We ran r²SCAN+rVV10 on Co$_\text{Ni}$ (next to 4 Fe and 8 Ni) in Fe$_3$Pt$_2$Ni$_7$ (space group P4/mmm, No. 123) (1 in 28) and found that its density of states within about 0.4 eV of the Fermi energy is 0.591 states/eV per atom, its spin polarization near the Fermi level is -57.79 %, its total spin magnetic moment of the cell is 64.3 Bohr magnetons and its largest local magnetic moment (spin contribution) is 3.345 Bohr magnetons.
We ran r²SCAN+D3(BJ) on SrIrZnO$_5$ (space group C2/c, No. 15) and found that its density of states within about 0.4 eV of the Fermi energy is 0.219 states/eV per atom, its spin polarization near the Fermi level is 29.40 % and its largest local magnetic moment (spin contribution) is 1.265 Bohr magnetons.
When In$_\text{Au}$ in Pt$_3$Au (space group P4/mmm, No. 123) (12.5% In) is calculated with LDA, the density of states within about 0.4 eV of the Fermi energy is 1.216 states/eV per atom.
When Sr2AuCu3As4 (space group P-4m2) is calculated with HSE06, the density of states within about 0.4 eV of the Fermi energy is 0.281 states/eV per atom.
When Sr$_2$IrCoSi$_2$ (space group P$\bar{4}$m2, No. 115) is calculated with TASK, the density of states within about 0.4 eV of the Fermi energy is 0.469 states/eV per atom.
When neutral Mo$_\text{Co}$ in Mo$_4$Co$_3$ (space group Cmmm, No. 65) (28-atom cell) is calculated with HSE06, the density of states within about 0.4 eV of the Fermi energy is 0.670 states/eV per atom.
We ran r2SCAN on Ag$_\text{Au}$ in Pd$_2$NiAu (space group P4/mmm, No. 123) (12.5% Ag) and found that its density of states within about 0.4 eV of the Fermi energy is 0.733 states/eV per atom, its spin polarization near the Fermi level is -59.89 %, its total spin magnetic moment of the cell is 12.09 Bohr magnetons and its largest local magnetic moment (spin contribution) is 1.120 Bohr magnetons.
When Fe$_\text{Ti}$ (site 1 of 2) in CrTiHfN$_3$ (space group Cm, No. 8) (1 in 6) is calculated with r2SCAN, the density of states within about 0.4 eV of the Fermi energy is 0.342 states/eV per atom, the spin polarization near the Fermi level is -9.84 %, the total spin magnetic moment of the cell is 17.4 Bohr magnetons and the largest local magnetic moment (spin contribution) is 3.245 Bohr magnetons.
We ran MS-PBEl on Zn substituting for Pd in Ti6PdAu (space group Pm-3) (1 in 4) and found that its density of states within about 0.4 eV of the Fermi energy is 1.124 states/eV per atom.
When As substituting for Pd in A15 V3Pd (space group Pm-3n) (1 in 8) is calculated with vdW-DF3-opt2, the density of states within about 0.4 eV of the Fermi energy is 1.208 states/eV per atom.
We ran HSE06 on P substituting for C in V3SiC (space group Cmcm) (1 in 6) and found that its density of states within about 0.4 eV of the Fermi energy is 0.433 states/eV per atom.
We ran r²SCAN+rVV10 on neutral N$_\text{i}$ in VNi$_3$Se$_4$ (space group P$\bar{4}$3m, No. 215) (32-atom cell) and found that its density of states within about 0.4 eV of the Fermi energy is 0.721 states/eV per atom.
When neutral V$_\text{Se}$ (site 3 of 4) in InBi$_4$Se$_7$ (space group P$\bar{3}$m1, No. 164) (36-atom cell) is calculated with LDA, the density of states within about 0.4 eV of the Fermi energy is 0.298 states/eV per atom.
When Hf$_\text{Ca}$ in CaRuPd$_2$Ga$_4$ (space group R$\bar{3}$m, No. 166) (1 in 4) is calculated with HSEsol, the density of states within about 0.4 eV of the Fermi energy is 0.274 states/eV per atom.
When B$_\text{O}$ in Fe$_3$AuO (space group Cmcm, No. 63) (1 in 6) is calculated with HSE06 (remark: doubtful: the cell isn't fully relaxed), the density of states within about 0.4 eV of the Fermi energy is 0.229 states/eV per atom, the spin polarization near the Fermi level is -27.06 %, the total spin magnetic moment of the cell is 59.99 Bohr magnetons and the largest local magnetic moment (spin contribution) is 3.481 Bohr magnetons.
We ran HSE06 on Fe$_\text{W}$ (next to 4 V and 4 W) in NbVW$_2$ (space group F$\bar{4}$3m, No. 216) (12.5% Fe) and found that its density of states within about 0.4 eV of the Fermi energy is 0.547 states/eV per atom.
We ran r2SCAN on Ni$_6$AgIn$_4$Bi (space group Imm2, No. 44) and found that its density of states within about 0.4 eV of the Fermi energy is 0.506 states/eV per atom.
We ran r2SCAN on MnFePt$_2$Ni$_{12}$ (space group P4/mmm, No. 123) and found that its density of states within about 0.4 eV of the Fermi energy is 0.943 states/eV per atom, its spin polarization near the Fermi level is -65.48 % and its largest local magnetic moment (spin contribution) is 3.717 Bohr magnetons.
We ran r²SCAN+rVV10 on RuRhNiAl$_3$ (space group P4mm, No. 99) and found that its density of states within about 0.4 eV of the Fermi energy is 0.297 states/eV per atom.
When neutral Sb$_\text{Pd}$ (4-fold site) in Ca$_2$TiPd$_3$Sb$_4$ (space group P$\bar{4}$m2, No. 115) (30-atom cell) is calculated with PBEsol, the density of states within about 0.4 eV of the Fermi energy is 0.486 states/eV per atom, the total spin magnetic moment of the cell is 0.000 Bohr magnetons and the largest local magnetic moment (spin contribution) is 0.000 Bohr magnetons.
When a neutral Ir vacancy in Ti3Ir (space group Fm-3m) (32-atom cell) is calculated with r2SCAN, the density of states within about 0.4 eV of the Fermi energy is 1.243 states/eV per atom.
When HfZrCTe (space group P$\bar{3}$m1, No. 164) is calculated with PBEsol, the density of states within about 0.4 eV of the Fermi energy is 0.253 states/eV per atom.
We ran GAM on IrSn2 (space group Fm-3m) and found that its density of states within about 0.4 eV of the Fermi energy is 0.446 states/eV per atom.
We ran rVV10 on Hf$_4$Te$_7$S (space group P3m1, No. 156) and found that its density of states within about 0.4 eV of the Fermi energy is 0.239 states/eV per atom and its mixing energy relative to HfS$_2$ and HfTe$_2$ in the P$\bar{3}$m1 structure is 9.384 meV per atom.
When Zn$_\text{Ag}$ in AgCu$_4$AuSn$_2$ (space group Amm2, No. 38) (1 in 4) is calculated with r2SCAN, the density of states within about 0.4 eV of the Fermi energy is 0.249 states/eV per atom.
When Ga$_\text{Al}$ in LaZnAl (space group P4/nmm, No. 129) (1 in 8) is calculated with r2SCAN, the density of states within about 0.4 eV of the Fermi energy is 0.688 states/eV per atom.
When neutral V$_\text{Ba}$ in Ba$_2$CaTaO$_6$ (space group C2/m, No. 12) (30-atom cell) is calculated with r2SCAN, the density of states within about 0.4 eV of the Fermi energy is 0.920 states/eV per atom.
We ran r²SCAN+D3(BJ) on neutral Zr$_\text{Hf}$ (site 2 of 2) in Hf$_3$Zr$_2$S$_8$Te$_2$ (space group P$\bar{3}$m1, No. 164) (45-atom cell) and found that its density of states within about 0.4 eV of the Fermi energy is 0.229 states/eV per atom.
We ran r2SCAN on Ru$_\text{Ir}$ in TiIrAl$_5$ (space group P4/mmm, No. 123) (1 in 4) and found that its density of states within about 0.4 eV of the Fermi energy is 0.381 states/eV per atom.
We ran PBEsol on a neutral Ti-on-Pt antisite (site 4 of 4) in TiPt4Se8Te2 (space group P3m1) (45-atom cell) and found that its density of states within about 0.4 eV of the Fermi energy is 0.466 states/eV per atom, its total spin magnetic moment of the cell is 0.000 Bohr magnetons and its largest local magnetic moment (spin contribution) is 0.000 Bohr magnetons.
We ran r2SCAN on O$_\text{N}$ (site 2 of 7) in Hf$_2$Zr$_2$Ti$_3$N$_7$ (space group R3m, No. 160) (14.3% O) and found that its density of states within about 0.4 eV of the Fermi energy is 0.383 states/eV per atom.
When Sn$_\text{Zr}$ (site 2 of 4) in Zr$_4$NbC$_2$N$_3$ (space group R3m, No. 160) (6.25% Sn) is calculated with LDA (remark: doubtful: the cells may differ in a second way, such as a distortion that only some of them made, so their differences needn't come from the stated change), the density of states within about 0.4 eV of the Fermi energy is 0.272 states/eV per atom.